Relaxed structures from a DFT study of the aqueous equilibrium [Ce(C3H3O4)(OH)(H2O)6]²⁺ ⇌ [Ce(C3H2O4)(OH)(H2O)4]⁺ + 2 H2O + H⁺; ligand, in any protonation state: malonate

They can include metastable forms and fragments. Learned potentials proposed many of the starting structures.

A dissolved species (3 C, 1 Ce, 13 H and 10 O atoms, charge +1, singlet), relaxed in B3LYP-D4 in a continuum of water:
27
pbc="F F F"
Ce -0.158 -0.659 0.076
O 1.205 0.137 -1.564
C 2.09 1.063 -1.739
O 2.75 1.167 -2.779
C 2.275 2.075 -0.615
C 2.296 1.51 0.799
O 3.122 1.919 1.619
O 1.396 0.625 1.096
H 3.177 2.671 -0.793
H 1.403 2.753 -0.664
O 0.062 -1.795 2.352
O -1.241 1.436 -0.874
O 0.84 -2.462 -0.288
O -2.344 -1.898 0.525
O -1.506 0.708 1.813
O -1.358 -1.362 -2.084
H 1.591 -2.525 -0.902
H -0.768 -1.272 -2.85
H -1.276 1.498 -1.842
H -0.919 1.237 2.376
H -3.094 -1.696 -0.058
H -0.546 -1.513 3.054
H 0.012 -2.764 2.333
H -2.14 1.621 -0.558
H -2.696 -1.86 1.429
H -2.049 0.187 2.427
H -2.124 -0.801 -2.288

A dissolved species (3 C, 1 Ce, 11 H and 9 O atoms, charge +1, singlet), relaxed in B3LYP-D4 in a continuum of water:
24
pbc="F F F"
Ce 0.213 0.022 0.84
O -1.801 -0.697 0.139
C -2.647 -0.457 -0.816
O -3.768 -0.968 -0.854
C -2.184 0.468 -1.934
C -1.455 1.729 -1.492
O -0.547 1.592 -0.573
O -1.709 2.816 -2.016
H -1.461 -0.112 -2.536
H -3.031 0.732 -2.576
O -0.561 0.803 2.606
O 0.231 -2.476 1.045
O 2.12 -0.741 2.338
O 2.058 1.731 0.674
O 1.243 -0.753 -1.307
H -1.427 1.242 2.66
H 2.024 2.307 -0.107
H -0.304 -2.953 0.39
H 2.52 -0.037 2.875
H 1.904 -1.461 -1.221
H 2.864 -1.183 1.896
H 1.083 -2.941 1.087
H 1.666 -0.057 -1.838
H 2.969 1.398 0.721

A dissolved species (3 C, 1 Ce, 15 H and 11 O atoms, charge +1, singlet), relaxed in B3LYP-D4 in a continuum of water:
30
pbc="F F F"
Ce -0.712 -0.11 0.007
O 1.025 1.377 0.221
C 2.316 1.398 0.18
O 2.961 2.419 -0.088
C 3.037 0.1 0.515
C 2.535 -1.128 -0.237
O 3.348 -1.926 -0.723
O 1.26 -1.302 -0.307
H 2.86 -0.094 1.588
H 4.115 0.217 0.36
O -0.003 -1.068 2.24
O -1.07 -2.637 -0.302
O -1.726 2.046 -0.89
O -1.022 1.583 1.973
O -2.573 -0.47 0.939
O 0.136 0.176 -2.433
O -2.491 -0.485 -1.865
H -0.391 2.312 1.858
H -2.179 1.873 -1.732
H 1.098 0.301 -2.459
H -2.158 -0.958 -2.644
H -1.743 -3.032 0.273
H -2.698 -0.468 1.902
H -3.236 -1.015 -1.54
H -0.244 -3.113 -0.118
H -0.235 0.955 -2.878
H -1.074 2.74 -1.079
H -0.179 -0.42 2.942
H 0.945 -1.27 2.302
H -1.9 1.995 1.996

A dissolved species (3 C, 1 Ce, 13 H and 10 O atoms, charge +1, singlet), relaxed in B3LYP-D4 in a continuum of water:
27
pbc="F F F"
Ce -0.919 1.193 0.41
O 2.289 -1.717 -0.343
C 2.584 -1.012 -1.447
O 3.546 -0.272 -1.503
C 1.597 -1.244 -2.562
C 0.247 -0.588 -2.259
O -0.791 -1.072 -2.75
O 0.28 0.449 -1.516
H 1.993 -0.793 -3.483
H 1.453 -2.321 -2.726
O -0.679 1.403 2.967
O -1.031 2.964 -0.064
O -2.621 0.169 -1.198
O -0.274 -1.251 1.015
O 1.576 1.471 1.048
O -3.263 1.262 1.459
H 2.949 -1.528 0.353
H 0.193 1.219 3.35
H -1.305 0.867 3.482
H -2.09 -0.352 -1.858
H -3.261 -0.447 -0.809
H 0.567 -1.487 0.575
H -0.114 -1.377 1.964
H 1.885 0.765 1.639
H 2.15 1.41 0.266
H -3.358 1.878 2.204
H -3.602 0.413 1.786

A dissolved species (3 C, 1 Ce, 13 H and 10 O atoms, charge +1, singlet), relaxed in B3LYP-D4 in a continuum of water:
27
pbc="F F F"
Ce -0.354 -0.159 0.205
O 0.01 0.524 -1.928
C 0.997 0.595 -2.762
O 0.88 1.078 -3.893
C 2.332 0.018 -2.308
C 2.76 0.389 -0.894
O 1.86 0.309 0.034
O 3.928 0.72 -0.663
H 2.213 -1.081 -2.318
H 3.119 0.285 -3.022
O -1.873 1.888 0.008
O -0.108 -2.148 -0.359
O 0.65 -1.321 2.271
O 0.072 1.629 2.008
O -2.11 -0.531 2.023
O -2.576 -0.716 -0.957
H -2.028 2.179 -0.905
H -1.471 2.648 0.461
H -0.295 -2.952 0.154
H 1.067 -0.701 2.89
H 1.345 -1.957 2.037
H -0.418 1.498 2.836
H 1.006 1.697 2.265
H -2.989 -0.788 1.701
H -1.852 -1.212 2.665
H -2.81 -1.657 -0.913
H -3.357 -0.238 -0.634

A dissolved species (3 C, 1 Ce, 15 H and 11 O atoms, charge +1, singlet), relaxed in B3LYP-D4 in a continuum of water:
30
pbc="F F F"
Ce -1.056 0.285 -0.192
O 1.132 0.654 0.306
C 2.269 0.125 -0.021
O 2.637 0.016 -1.203
C 3.118 -0.407 1.111
C 2.75 -1.856 1.504
O 3.674 -2.594 1.897
O 1.524 -2.205 1.442
H 2.958 0.21 2.009
H 4.178 -0.369 0.835
O -1.746 2.356 -1.426
O -0.711 -0.841 2.04
O -0.189 -1.988 -0.608
O -1.001 2.198 1.432
O -2.994 0.16 0.539
O 0.25 0.38 -2.412
O -2.355 -0.656 -2.128
H -0.239 2.794 1.347
H 0.183 1.244 -2.849
H -3.276 -0.364 -2.221
H -0.845 -2.702 -0.563
H -3.261 -0.44 1.257
H -1.94 -0.532 -2.997
H -2.163 2.194 -2.288
H 0.504 -2.193 0.078
H -2.357 2.935 -0.941
H 1.203 0.293 -2.139
H -0.644 -0.19 2.756
H 0.18 -1.281 1.977
H -1.784 2.772 1.456

A dissolved species (3 C, 1 Ce, 11 H and 9 O atoms, charge +1, singlet), relaxed in B3LYP-D4 in a continuum of water:
24
pbc="F F F"
Ce -0.087 -0.509 0.435
O -0.608 0.823 -1.301
C -0.596 2.081 -1.619
O -0.68 2.473 -2.785
C -0.514 3.08 -0.472
C 0.532 2.778 0.594
O 0.612 1.552 1.01
O 1.237 3.682 1.05
H -0.363 4.091 -0.866
H -1.494 3.051 0.037
O 1.631 -1.162 -1.265
O 1.973 -0.92 1.795
O -2.115 -1.495 -0.704
O 0.151 -3.013 0.694
O -1.362 -0.548 2.075
H 2.116 -1.99 -1.115
H 1.329 -1.19 -2.188
H 2.437 -1.762 1.655
H 2.654 -0.228 1.752
H -2.059 -1.517 -1.674
H -2.344 -2.399 -0.434
H -0.538 -3.438 1.231
H 0.178 -3.512 -0.139
H -2.094 0.072 2.234

A dissolved species (3 C, 1 Ce, 15 H and 11 O atoms, charge +1, singlet), relaxed in B3LYP-D4 in a continuum of water:
30
pbc="F F F"
Ce -1.377 -0.333 -0.621
O 0.753 0.702 -0.77
C 1.967 0.307 -0.684
O 2.413 -0.72 -1.232
C 2.892 1.165 0.167
C 2.587 1.059 1.641
O 3.439 1.756 2.38
O 1.671 0.415 2.135
H 2.78 2.225 -0.114
H 3.944 0.888 0.011
O -0.048 -1.628 1.165
O -2.357 -2.685 -0.557
O -1.913 -0.246 -2.674
O -1.093 1.122 1.507
O 0.167 -2.085 -1.755
O -3.337 -0.153 0.181
O -1.889 2.158 -1.057
H 0.414 -2.394 0.792
H -1.553 2.69 -0.318
H -1.701 -3.399 -0.601
H -0.177 1.05 1.837
H -0.035 -2.146 -2.701
H -3.698 0.705 0.456
H -2.769 0.121 -2.949
H 3.215 1.664 3.327
H -1.659 0.838 2.242
H -1.452 2.511 -1.849
H -2.907 -2.88 0.219
H 1.07 -1.669 -1.695
H 0.653 -1.038 1.515

A dissolved species with 12 outer waters (3 C, 1 Ce, 35 H and 21 O atoms, charge +1, singlet), relaxed in B3LYP-D4 in a continuum of water:
60
pbc="F F F"
Ce -1.708 -0.185 0.857
O -3.809 -0.562 -0.004
C -4.43 -0.323 -1.11
O -5.593 -0.689 -1.323
C -3.655 0.422 -2.193
C -2.898 1.647 -1.701
O -2.189 1.522 -0.638
O -2.97 2.71 -2.345
H -2.895 -0.282 -2.575
H -4.322 0.694 -3.018
O -2.397 0.535 2.665
O -2.286 -2.577 1.197
O 0.209 -1.157 2.179
O 0.143 1.462 0.836
O -0.406 -1.216 -0.967
H -1.851 1.255 3.081
H 0.274 1.967 -0.015
H -2.346 -3 0.304
H 0.563 -0.589 2.911
H 0.478 -1.472 -0.6
H 0.95 -1.256 1.539
H -1.647 -3.119 1.721
H -0.203 -0.591 -1.721
H 1.052 1.234 1.147
O 3.208 -3.969 0.501
H 3.382 -4.152 1.438
H 2.621 -4.688 0.218
O -1.176 4.689 -1.806
H -1.129 5.235 -2.605
H -1.875 4.01 -1.994
O 2.929 -0.08 -2.055
H 3.514 -0.509 -2.698
H 2.063 0.035 -2.515
O 2.72 0.826 1.633
H 3.422 1.372 1.25
H 2.749 -0.033 1.158
O 3.392 2.632 -1.546
H 3.822 2.742 -0.684
H 3.347 1.658 -1.688
O 1.359 0.526 3.977
H 2.059 0.718 3.311
H 1.814 0.198 4.767
O 2.11 -1.487 0.147
H 2.528 -2.378 0.24
H 2.499 -1.061 -0.657
O 0.356 0.471 -2.86
H -0.058 0.555 -3.731
H 0.366 1.379 -2.449
O -0.582 2.472 3.44
H -0.354 2.451 2.489
H 0.096 1.878 3.828
O -0.393 -3.773 2.781
H -0.005 -2.872 2.704
H 0.225 -4.353 2.312
O -2.198 -3.305 -1.431
H -1.777 -4.145 -1.668
H -1.478 -2.636 -1.46
O 0.644 2.714 -1.459
H 0.127 3.542 -1.622
H 1.609 2.909 -1.492

A dissolved species with 12 outer waters (3 C, 1 Ce, 35 H and 21 O atoms, charge +1, singlet), relaxed in B3LYP-D4 in a continuum of water:
60
pbc="F F F"
Ce -1.155 0.122 0.236
O -2.679 -1.243 -0.796
C -3.033 -1.538 -2.002
O -3.899 -2.383 -2.26
C -2.31 -0.825 -3.138
C -2.076 0.666 -2.949
O -1.657 1.072 -1.805
O -2.266 1.436 -3.909
H -1.308 -1.287 -3.203
H -2.829 -1.007 -4.086
O -2.62 1.091 1.296
O -1.147 -2.081 1.351
O 0.251 0.304 2.354
O 0.687 1.814 -0.135
O 0.561 -1.107 -1.011
H -2.479 1.844 1.938
H 0.814 2.192 -1.058
H -1.519 -2.765 0.773
H 0.428 1.26 2.525
H 0.304 -2.053 -1.222
H 1.116 -0.09 2.079
H -0.312 -2.468 1.745
H 0.853 -0.674 -1.866
H 1.533 1.39 0.087
O 1.101 -3.111 2.339
H 1.045 -3.061 3.327
H 1.726 -2.414 2.043
O 0.652 -2.912 5.01
H 0.064 -2.115 4.955
H 1.388 -2.646 5.582
O 1.108 2.723 -2.565
H 1.899 3.309 -2.633
H 0.347 3.209 -2.977
O -0.166 -3.608 -1.502
H 0.184 -3.964 -2.332
H 0.179 -4.207 -0.791
O -1.079 3.865 -3.704
H -1.595 3.018 -3.753
H -1.563 4.419 -3.073
O 1.298 0.097 -3.262
H 1.278 1.07 -3.081
H 2.206 -0.096 -3.539
O 0.494 3.039 2.352
H 0.613 2.916 1.385
H 1.233 3.589 2.654
O -0.945 -0.721 4.626
H -0.547 -0.363 3.799
H -1.837 -1.003 4.372
O 0.706 -5.151 0.573
H 0.924 -4.485 1.268
H 1.531 -5.632 0.41
O 2.333 -0.965 1.143
H 3.237 -0.667 0.962
H 1.87 -1.018 0.274
O 3.351 4.314 -2.733
H 4.159 3.78 -2.803
H 3.487 4.854 -1.939
O -2.152 3.102 3.042
H -2.585 3.931 2.787
H -1.196 3.233 2.839

A dissolved species with 12 outer waters (3 C, 1 Ce, 39 H and 23 O atoms, charge +1, singlet), relaxed in B3LYP-D4 in a continuum of water:
66
pbc="F F F"
Ce -1.226 0.194 -1.697
O 0.963 0.219 -2.694
C 2.042 -0.42 -2.466
O 2.128 -1.666 -2.426
C 3.294 0.418 -2.166
C 3.352 0.636 -0.671
O 4.258 -0.059 -0.044
O 2.552 1.383 -0.095
H 3.204 1.396 -2.657
H 4.189 -0.112 -2.508
O 0.237 -0.421 0.34
O -2.551 -1.396 -0.227
O -2.549 -0.318 -3.209
O 0.064 2.331 -0.854
O -0.534 -2.177 -2.305
O -2.743 1.405 -0.62
O -1.224 2.241 -3.27
H 0.655 -1.329 0.315
H -2.123 2.637 -3.184
H -2.121 -2.271 -0.095
H 1.005 2.109 -0.691
H -0.748 -2.848 -1.619
H -3.544 0.942 -0.329
H -3.466 0.046 -3.304
H 4.181 0.018 0.982
H -0.319 2.588 0.02
H -0.646 2.826 -2.749
H -2.74 -1.04 0.684
H 0.452 -2.17 -2.383
H 0.994 0.191 0.338
O 2.003 1.785 2.661
H 2.137 1.774 1.691
H 1.122 1.377 2.791
O 6.262 0.503 3.933
H 6.184 0.281 4.875
H 6.497 1.445 3.925
O -0.53 0.358 2.834
H -0.253 -0.077 1.99
H -0.283 -0.251 3.546
O 4.004 -0.069 2.512
H 4.803 0.169 3.046
H 3.29 0.577 2.745
O -1.039 -3.69 -0.048
H -0.093 -3.545 0.19
H -1.197 -4.646 -0.028
O -5.138 0.652 -3.247
H -5.278 0.159 -2.406
H -4.864 1.556 -2.982
O -1.473 2.733 1.394
H -1.188 2.062 2.04
H -2.06 2.239 0.766
O 1.502 -2.761 0.234
H 2.186 -2.767 0.955
H 1.97 -2.603 -0.607
O -3.768 2.999 -2.519
H -3.435 2.528 -1.706
H -4.017 3.892 -2.238
O 3.295 -2.71 2.255
H 3.534 -1.77 2.441
H 2.921 -3.049 3.082
O -3.151 -0.353 2.181
H -3.483 -1.01 2.811
H -2.282 -0.064 2.542
O -5.237 -1.044 -1.05
H -5.67 -0.8 -0.219
H -4.306 -1.238 -0.801

A dissolved species with 12 outer waters (3 C, 1 Ce, 39 H and 23 O atoms, charge +1, singlet), relaxed in B3LYP-D4 in a continuum of water:
66
pbc="F F F"
Ce -0.476 -0.478 -0.841
O 1.616 0.714 -1.01
C 2.855 0.386 -1.022
O 3.322 -0.57 -1.672
C 3.793 1.246 -0.19
C 3.453 1.28 1.282
O 4.187 2.135 1.955
O 2.596 0.577 1.816
H 3.768 2.281 -0.567
H 4.83 0.891 -0.288
O 0.862 -1.533 1.134
O -1.229 -2.935 -0.535
O -1.132 -0.763 -2.862
O -0.182 1.106 1.132
O 1.225 -2.164 -1.897
O -2.427 -0.261 -0.033
O -1.189 1.803 -1.699
H 1.231 -2.418 0.909
H -1.359 2.494 -1.011
H -0.483 -3.484 -0.215
H 0.754 1.114 1.402
H 0.923 -2.457 -2.791
H -2.769 0.544 0.417
H -1.956 -0.31 -3.137
H 3.963 2.124 2.945
H -0.7 0.979 1.961
H -0.552 2.227 -2.327
H -1.909 -2.947 0.188
H 2.061 -1.636 -2.003
H 1.613 -0.939 1.349
O -1.612 3.715 0.204
H -2.121 4.474 -0.12
H -2.239 3.187 0.757
O -0.084 -2.84 -4.215
H -0.634 -3.562 -3.838
H -0.552 -2.028 -3.895
O -1.684 0.721 3.406
H -1.323 1.14 4.201
H -1.465 -0.243 3.474
O 1.299 -3.978 0.059
H 1.486 -3.508 -0.79
H 1.872 -4.758 0.095
O -3.051 -2.485 1.431
H -2.407 -2.393 2.166
H -2.99 -1.612 0.972
O -3.242 1.942 1.515
H -2.831 1.55 2.319
H -4.17 2.108 1.737
O -1.833 -4.504 -2.778
H -1.689 -3.975 -1.96
H -1.57 -5.406 -2.54
O -3.353 1.06 -3.251
H -4.078 0.769 -2.677
H -2.691 1.456 -2.638
O 3.65 2.214 4.514
H 3.102 1.463 4.794
H 4.452 2.154 5.059
O 1.237 3.51 -0.432
H 1.326 2.536 -0.489
H 0.328 3.644 -0.099
O 0.675 3.201 -3.141
H 0.973 3.523 -2.258
H 0.301 3.979 -3.583
O -0.955 -1.878 3.184
H -0.58 -2.395 3.912
H -0.237 -1.788 2.51

A dissolved species with 12 outer waters (3 C, 1 Ce, 41 H and 24 O atoms, charge +1, singlet), relaxed in B3LYP-D4 in a continuum of water:
69
pbc="F F F"
Ce -0.699 -0.019 -2.445
O 1.679 0.611 -2.26
C 2.763 -0.074 -2.264
O 3.013 -0.978 -3.087
C 3.801 0.273 -1.206
C 3.212 0.469 0.172
O 3.837 1.345 0.902
O 2.23 -0.178 0.563
H 4.328 1.188 -1.514
H 4.547 -0.532 -1.14
O 0.282 -1.738 -0.765
O -1.976 -2.183 -2.588
O -1.318 0.31 -4.445
O -0.352 0.977 -0.033
O 0.64 -1.689 -3.926
O -2.653 0.415 -1.653
O -0.66 2.504 -2.657
H 0.469 -2.607 -1.182
H -1.503 2.872 -2.295
H -1.387 -2.963 -2.553
H 0.545 0.727 0.26
H 0.46 -1.548 -4.868
H -2.846 0.009 -0.789
H -2.005 0.975 -4.619
H 3.408 1.513 1.847
H -0.959 0.373 0.46
H 0.068 2.908 -2.126
H -2.646 -2.319 -1.862
H 1.598 -1.435 -3.772
H 1.108 -1.401 -0.359
O -1.915 -1.061 0.944
H -1.153 -1.558 0.585
H -1.751 -0.934 1.917
O 1.35 -0.387 3.216
H 1.805 -1.144 3.657
H 1.624 -0.417 2.274
O 2.586 -2.459 4.551
H 2.317 -3.339 4.243
H 3.552 -2.453 4.45
O 1.364 4.074 2.576
H 1.04 4.558 3.35
H 0.556 3.848 2.054
O 0.251 -3.914 -2.425
H 0.602 -4.804 -2.578
H 0.554 -3.35 -3.171
O 2.859 1.887 3.161
H 2.271 2.671 2.998
H 2.26 1.13 3.369
O -3.684 -5.259 0.03
H -2.782 -5.572 0.205
H -4.181 -5.493 0.829
O -0.858 3.361 1.137
H -0.681 2.542 0.609
H -1.21 4.014 0.514
O -1.387 -0.385 3.499
H -0.401 -0.377 3.441
H -1.653 0.563 3.463
O -3.72 -2.541 -0.563
H -3.201 -2.076 0.13
H -3.708 -3.492 -0.309
O -3.154 3.063 -1.632
H -3.101 2.074 -1.561
H -3.13 3.381 -0.717
O 1.608 3.205 -1.283
H 1.414 3.194 -0.333
H 1.756 2.262 -1.523
O -2.167 2.296 3.336
H -3.127 2.363 3.228
H -1.788 2.725 2.534

A dissolved species with 12 outer waters (3 C, 1 Ce, 41 H and 24 O atoms, charge +1, singlet), relaxed in B3LYP-D4 in a continuum of water:
69
pbc="F F F"
Ce -0.099 -0.144 -0.955
O 1.949 1.048 -1.109
C 3.188 0.744 -1.227
O 3.637 -0.035 -2.089
C 4.139 1.415 -0.241
C 3.61 1.393 1.173
O 3.8 2.498 1.847
O 3.06 0.401 1.66
H 4.307 2.453 -0.563
H 5.11 0.897 -0.247
O 1.536 -1.58 0.404
O -1.017 -2.459 -0.957
O -0.989 0.098 -2.876
O 0.253 0.748 1.492
O 1.393 -1.467 -2.561
O -2.055 0.067 -0.042
O -0.541 2.394 -1.118
H 1.986 -2.361 -0.021
H -0.815 2.765 -0.245
H -0.505 -3.188 -1.391
H 1.188 0.697 1.765
H 1.064 -1.444 -3.483
H -2.195 -0.246 0.866
H -1.827 0.609 -3.004
H 3.456 2.42 2.813
H -0.262 0.232 2.162
H 0.307 2.818 -1.321
H -1.059 -2.69 0.003
H 2.267 -1.001 -2.559
H 2.23 -1.025 0.819
O -0.637 -2.721 1.758
H 0.218 -2.336 1.47
H -1.064 -1.994 2.257
O -1.192 3.034 1.478
H -0.549 2.299 1.627
H -0.792 3.82 1.88
O 2.979 2.419 4.287
H 3.349 1.654 4.755
H 1.995 2.33 4.375
O 0.369 -4.483 -2.147
H 0.368 -4.346 -3.133
H -0.012 -5.362 -2
O -3.061 1.677 3.124
H -3.906 1.549 2.632
H -2.506 2.24 2.542
O -0.101 -1.289 -4.941
H -0.533 -0.706 -4.253
H 0.243 -0.697 -5.627
O -1.432 -0.45 3.247
H -2.11 0.283 3.252
H -1.201 -0.61 4.174
O -3.346 1.494 -3.277
H -3.59 1.748 -2.355
H -3.164 2.332 -3.729
O 0.301 -4.01 -4.808
H 0.164 -3.038 -4.906
H 1.152 -4.189 -5.237
O -3.824 1.953 -0.595
H -3.429 2.808 -0.363
H -3.124 1.275 -0.361
O -5.387 1.419 1.619
H -5.717 0.511 1.546
H -4.929 1.595 0.762
O 2.613 -3.764 -0.733
H 2.803 -4.456 -0.081
H 1.851 -4.107 -1.261
O 0.268 2.297 4.526
H -0.16 1.564 4.055
H -0.021 2.201 5.447
